DFT results

DFT-PBE gives orthorhombic Rb5GaSe4 (Cmc21) (ISPIN = 1) a density of 3.31 g/cm³ and a cohesive energy of 2.76 eV/atom. r²SCAN+rVV10 predicts that trigonal Tl6MgI10 (P-31c) has a density of 6.75 g/cm³, an energy above competing phases of -9 meV/atom and a cohesive energy of 2.54 eV/atom. r²SCAN+rVV10 gives monoclinic Ba2LaAg5S6 (C2/m) a density of 5.78 g/cm³, an energy above competing phases of -19 meV/atom and a cohesive energy of 4.34 eV/atom. DFT-r2SCAN predicts that trigonal La9Ni2Te8 (P-3m1) (ISPIN = 1) has a density of 6.54 g/cm³, a cohesive energy of 4.86 eV/atom and a states at Fermi level of 0.67 per eV per atom. DFT-r2SCAN gives orthorhombic Y2Co2GeC (Immm) a density of 6.26 g/cm³, an energy above competing phases of 62 meV/atom, a cohesive energy of 5.34 eV/atom and a states at Fermi level of 0.51 per eV per atom. r²SCAN+U+rVV10 predicts that tetragonal NH4VCl4 (I41/a) has a density of 1.99 g/cm³ and an energy above competing phases of 41 meV/atom. In the lab, FeF3 (R-3c) shows a density of 3.52 g/cm³ (293 K). r²SCAN+U gives orthorhombic FeF3 (Cmmm) a density of 3.03 g/cm³ and an energy above competing phases of 46 meV/atom. DFT-r2SCAN predicts that Zn2Ru5Se10S2 (Pmn21) has a density of 7.02 g/cm³, an energy above competing phases of 33 meV/atom, a cohesive energy of 4.04 eV/atom and a states at Fermi level of 0.00 per eV per atom.